| formula | symmetry | system | method | remark | result | measured |
|---|---|---|---|---|---|---|
| BaSrNiWO6 | F-43m | - | r2SCAN+U | - | max. atomic moment 1.72 μB; magnetization 0.00 T; E(lowest non-FM order) − E(FM) -13 meV per magnetic atom | - |
| SrGeO3 | Pm-3m | - | r²SCAN | - | ρ 6.29 g/cm^3; decomposition energy ΔEd (compound minus competing phases) 84 meV per atom; cohesive energy Ec 5.28 eV per atom | SrGeO3 (triclinic, P-1): density = 4.47 g/cm³ (direct density measurement) |
| inverse spinel magnesium gallium oxide | Imma, orthorhombic | - | r²SCAN | - | ΔHf -2.38 eV per atom | - |
| Nb₄CoSi | P4/mcc, tetragonal | - | GGA-PBEsol | - | ΔHf -0.39 eV per atom | - |
| TiNbAlC | P-3m1 | - | r²SCAN | - | phonon-limited resistivity at 300 K along the most conductive direction (r2SCAN, with any spin-orbit correction) 14.21 uOhm cm | - |
| AgCdAlTe3 | Cm | - | r2SCAN+rVV10 | - | lattice thermal conductivity along the a axis at 300 K from the Boltzmann transport equation with r2SCAN 1.63 W/m-K; b-axis lattice thermal conductivity at 300 K from the Boltzmann transport equation with r2SCAN 2.04 W/m-K; phonon thermal conductivity along the c axis at 300 K from r2SCAN Boltzmann transport calculations 1.60 W/m-K; MFP below which phonons contribute 50% of κ_lat at 300 K (r²SCAN, BTE) 52.6 nm; mean κ_lat at 300 K with no phonon–isotope scattering (r2SCAN phonon BTE) 1.75 W/m-K; fractional four-phonon contribution to the inverse lifetime of heat-carrying phonons at 300 K from Boltzmann transport theory at the r2SCAN level 29.4 % | - |
| Zn₃TeS₂ | Cc, monoclinic | - | strained cells' levels (r2SCAN, without spin-orbit coupling) | - | electron deformation potential 6.3 eV | - |
| CoGa | P21 | (001) surface | r²SCAN | - | vacuum work function 4.46 eV | - |
| Al5As3S3 | Cm | - | r²SCAN | - | total magnetic moment per atom 0.00 Bohr magnetons per atom | - |
| La₃InO₆ | Cmc2₁, orthorhombic | - | G0W0 from r2SCAN, before the exciton | - | calculated G0W0 band gap without excitonic effects 4.68 eV | - |
| SrCu₂O₂ | I4₁/amd, tetragonal | - | r2SCAN+rVV10 with independent particles and HSE06's gap, at long wavelengths | - | IPA birefringence Δn(0) in the static limit 0.057; zero-frequency IPA refractive index n(0) 2.24 | - |
| Hf₂CuSi₄ | Cmcm, orthorhombic | (010) slab | r2SCAN+rVV10 | - | vacuum work function 4.28 eV | - |
| Ca₂FeO₃Cl | P4/nmm, tetragonal | - | r²SCAN | - | B0 66 GPa | - |
| stannite CuZn₂InS₄ | - | - | strained cells' stresses (r2SCAN+rVV10) | - | AMSET input longitudinal modulus 120 GPa | - |
| InSbTe₃ | R3m, rhombohedral | bands: hse06, direction: fastest, kelvin: 300, field: 100, length: 50, deformation: 0.5 | ensemble Monte Carlo (on r2SCAN's valleys corrected by HSE06, with an input set by hand) | with an input chosen by hand | electron vd,max 0.591 10⁷ cm/s; E-field to attain 90% of max. electron velocity 15 kV/cm; μe along the field (Monte Carlo) 480 cm²/(V s) | - |
| CuMg2V2O8 | P21/c | - | r2SCAN+U, with HSE06's ε∞ | - | εs 9.2 | - |
| La₄In₂O | I4/mmm, tetragonal | (001) slab | GGA-PBEsol | - | vacuum work function 2.73 eV | - |
| Na₃Co₂AlO₆ | P-3m1, trigonal | - | r2SCAN+U | without LO-TO splitting | highest Γ-point phonon frequency 778 cm^-1 | - |
| Cu2ZnSiSe2S2 | Pc | temperature: 600, bands: hse06, carriers: electrons, doping: 19 | derived from AMSET without the carriers' screening of phonons (r2SCAN's bands fitted to HSE06's, with spin-orbit coupling), and from the phonons' Boltzmann equation (r2SCAN) | - | peak n-type ZT at 600 K with the lattice thermal conductivity scaled from 300 K 0.178 | - |
| Y₄Ti₃O₁₂ | P1, triclinic | - | DD-RSH-CAM with spin-orbit coupling | - | offset of the lowest direct gap above the band gap calculated with DD-RSH-CAM 0.15 eV | - |
| Sc₆Ni₂In | Immm, orthorhombic | - | r²SCAN | - | G 32 GPa; elastic modulus (E) 85 GPa | - |
| Sr₂Rh₂Zn | Immm, orthorhombic | - | r²SCAN | - | electron-phonon resistivity at 300 K 19.1 uOhm cm | - |
| Mg₂VBr₆ | C2/m, monoclinic | - | Boltzmann equation in r2SCAN+U+rVV10 | without scattering by spins | minimum over directions of the lattice thermal conductivity κl at 300 K from Boltzmann transport using r2SCAN with a Hubbard U correction 0.87 W/m-K; average lattice thermal conductivity at 300 K from the Boltzmann transport equation with r2SCAN+U 4.64 W/m-K | - |
| Be₂SnGeP₄ | I-4, tetragonal | (101) slab | r²SCAN | - | specific surface energy 1.05 J m-2 | - |